DFT results

compound	space group	theory	result
Ir4Mg	I4/m	r²SCAN	mean Bader charge (Mg) 1.64 e; mean Bader charge (Ir) -0.41 e
O12PuSb4	Im-3	r2SCAN+U	mean Bader charge (Pu) 2.48 e; mean Bader charge (Sb) 3.16 e; mean Bader charge (O) -1.26 e
In4La5Sn	P4/mmm	r²SCAN	mean Bader charge (La) 1.20 e; mean Bader charge (In) -1.15 e; mean Bader charge (Sn) -1.41 e
CdNiGe2O6	C2/c	r2SCAN+U	mean Bader charge (Cd) 1.38 e; mean Bader charge (Ni) 1.39 e; mean Bader charge (Ge) 2.45 e; mean Bader charge (O) -1.28 e
CoCuNiSi	F-43m	r²SCAN	mean Bader charge (Co) -0.09 e; mean Bader charge (Ni) -0.28 e; mean Bader charge (Cu) 0.08 e; mean Bader charge (Si) 0.29 e
Ca6NSi2	Fm-3m	r²SCAN	mean Bader charge (Ca) 1.28 e; mean Bader charge (Si) -2.58 e; mean Bader charge (N) -1.99 e
Ga6Ru5Sc	Immm	r²SCAN	mean Bader charge (Sc) 1.48 e; mean Bader charge (Ru) -0.72 e; mean Bader charge (Ga) 0.35 e
CeClHI	P6_3mc	r2SCAN+rVV10	mean Bader charge (Ce) 1.88 e; mean Bader charge (H) -0.60 e; mean Bader charge (I) -0.57 e; mean Bader charge (Cl) -0.72 e
CsCl-type AgYb	-	r²SCAN	mean Bader charge (Yb) 1.28 e; mean Bader charge (Ag) -1.28 e
GaLaPd	Pnma	r²SCAN	mean Bader charge (La) 1.41 e; mean Bader charge (Pd) -1.17 e; mean Bader charge (Ga) -0.24 e
Ir4La2NiSn3	P-4m2	r²SCAN	mean Bader charge (La) 1.65 e; mean Bader charge (Ni) 0.04 e; mean Bader charge (Ir) -1.21 e; mean Bader charge (Sn) 0.50 e
Cr3Pd12Au	P4/mmm	r²SCAN	mean Bader charge (Cr) 1.04 e; mean Bader charge (Pd) -0.24 e; mean Bader charge (Au) -0.18 e
CuFr2O2	I4/mmm	r2SCAN+rVV10	mean Bader charge (Fr) 0.83 e; mean Bader charge (Cu) 0.64 e; mean Bader charge (O) -1.15 e
BO12S3Y	C2/c	r²SCAN	mean Bader charge (Y) 2.45 e; mean Bader charge (B) 2.46 e; mean Bader charge (S) 4.13 e; mean Bader charge (O) -1.44 e
La5Mg2Sc	I4/mmm	r²SCAN	mean Bader charge (La) 0.27 e; mean Bader charge (Sc) -0.36 e; mean Bader charge (Mg) -0.50 e
C3Ga3Ta2Ti4	C2/c	r²SCAN	mean Bader charge (Ti) 1.50 e; mean Bader charge (Ta) 1.39 e; mean Bader charge (Ga) -0.88 e; mean Bader charge (C) -2.05 e
BaNi2Sr	Amm2	r²SCAN	mean Bader charge (Ba) 0.98 e; mean Bader charge (Sr) 1.19 e; mean Bader charge (Ni) -1.09 e
C18H13BrS	P-1	r2SCAN+rVV10	mean Bader charge (C) -0.04 e; mean Bader charge (H) 0.05 e; mean Bader charge (S) 0.11 e; mean Bader charge (Br) -0.11 e
CrMn2AlC	P4/mmm	r²SCAN	mean Bader charge (Cr) 0.49 e; mean Bader charge (Mn) 0.42 e; mean Bader charge (Al) 0.43 e; mean Bader charge (C) -1.75 e
Al5Ga2La2	P4/mmm	r²SCAN	mean Bader charge (La) 1.15 e; mean Bader charge (Ga) -1.57 e; mean Bader charge (Al) 0.17 e
C3Cr2Tb2	C2/m	r²SCAN	mean Bader charge (Tb) 1.60 e; mean Bader charge (Cr) 0.98 e; mean Bader charge (C) -1.72 e
MgMn6Sn6	P6/mmm	r²SCAN	mean Bader charge (Mg) 1.55 e; mean Bader charge (Mn) 0.29 e; mean Bader charge (Sn) -0.55 e
AlBiGa2Se6	C2/c	r2SCAN+rVV10	mean Bader charge (Bi) 1.15 e; mean Bader charge (Ga) 1.07 e; mean Bader charge (Al) 2.20 e; mean Bader charge (Se) -0.92 e
Cd3K2P4Sn	Cm	r2SCAN+rVV10	mean Bader charge (K) 0.78 e; mean Bader charge (Cd) 0.56 e; mean Bader charge (Sn) 0.96 e; mean Bader charge (P) -1.05 e
BaSrCaSeO6	F-43m	r²SCAN	mean Bader charge (Ba) 1.58 e; mean Bader charge (Sr) 1.65 e; mean Bader charge (Ca) 1.57 e; mean Bader charge (Se) 2.93 e; mean Bader charge (O) -1.29 e
Br6CaCdPb	P-31c	r2SCAN+rVV10	mean Bader charge (Ca) 1.56 e; mean Bader charge (Pb) 1.25 e; mean Bader charge (Cd) 1.10 e; mean Bader charge (Br) -0.65 e
HfSn3Ti5	P6_3/mcm	r²SCAN	mean Bader charge (Hf) 0.62 e; mean Bader charge (Ti) 0.81 e; mean Bader charge (Sn) -1.55 e
O3Rb3SV	P2_1/m	r²SCAN	mean Bader charge (Rb) 0.85 e; mean Bader charge (V) 2.09 e; mean Bader charge (O) -1.13 e; mean Bader charge (S) -1.23 e
In3OY6	Cmc2_1	r²SCAN	mean Bader charge (Y) 1.27 e; mean Bader charge (In) -2.03 e; mean Bader charge (O) -1.51 e
Li4O12Te3V	P2	r²SCAN	mean Bader charge (Li) 0.91 e; mean Bader charge (V) 2.21 e; mean Bader charge (Te) 3.08 e; mean Bader charge (O) -1.26 e
La3ZnN	R-3c	r2SCAN+rVV10	mean Bader charge (La) 1.19 e; mean Bader charge (Zn) -1.75 e; mean Bader charge (N) -1.84 e
bilayer ruthenate Ca3Ru2O7	-	r²SCAN	mean Bader charge (Ca) 1.59 e; mean Bader charge (Ru) 1.82 e; mean Bader charge (O) -1.20 e